DFT results

1. BaPbBr4 in C2/c: r²SCAN+rVV10 theoretical density 5.04 g/cm3, ΔE vs. competing phases 36 meV per atom, cohesive energy Ec 3.65 eV atom⁻¹